Simulation summary

TaPd [P4/nmm, tetragonal], under uniaxial strain of +2% in the [100] direction by DFT (PBEsol) → density of states N(E) averaged over approximately EF ± 0.2 eV 0.573 states/eV per atom, Fermi velocity averaged over the Fermi surface 4.327 10⁵ m/s, E(ε) − E(0) 2.217 meV/atom, σ (uniaxial, tension positive) 1.990 GPa
Mn2Cd5Ga [Pbam, orthorhombic] by r2SCAN meta-GGA → magnetic moment 0.95 μB/atom
CoRhAl [P3m1, trigonal] by PET-OMat-S (machine-learned potential) → Hill shear modulus 83.70 GPa, Hill Young's modulus EH 214.2 GPa, single-crystal elastic constant C11 270.4 GPa, single-crystal elastic constant C12 115.0 GPa, single-crystal elastic constant C13 89.33 GPa, single-crystal elastic constant C33 332.9 GPa
MnFe4Co15 [P4/mmm] by MEAM (force field) → single-crystal elastic constant C44 112.7 GPa, Poisson's ratio from the Hill-averaged bulk and shear moduli 0.327, polycrystalline longitudinal sound velocity 6.081 km/s, transverse acoustic velocity vT in polycrystalline form 3.086 km/s, Debye temperature from elastic constants 458.9 K
YAg2Ga2 [I4/mmm, tetragonal] by HSE06 hybrid DFT → mean atomic volume 20.2 Å³/atom
Ag2ZnSiSSe3 [Cm, monoclinic], (001) biaxial strain, ε = -2.4% by PET-OMAD-S (machine-learned potential) → E(ε) − E(0) 5.619 meV/atom, ⟨σ∥⟩ (tension positive) -0.990 GPa
Cs2NaRhF6 [Fm-3m, cubic] by r2SCAN meta-GGA → calculated smallest direct gap 2.485 eV
post-aragonite calcium carbonate [Pmmn, orthorhombic], P = 2 GPa by AM05 (remark: doubtful) → CBM effective mass 1.90 m0
MgAu2Zn6 [C2/m, monoclinic] by optB88-vdW → density of states N(E) averaged over approximately EF ± 0.2 eV 0.277 states/eV per atom
NiCoSn4 [I422, tetragonal] by DFT (PBEsol) → density 9.117 g/cc, average nearest-neighbor distance 2.715 Å, cell parameter a 6.303 Å, lattice parameter c 5.432 Å, ⟨d⟩ from the Ni site to its 10 NNs 2.715 Å
MgCdCo2Ni2In2 [P-4m2, tetragonal], P = 2 GPa by r2SCAN meta-GGA (remark: doubtful) → orbital contribution to the magnetic moment of the most magnetic element 0.074 μB
Mn4Pt5 [I4/mmm] by r2SCAN meta-GGA → calculated electronic band gap 0.00 eV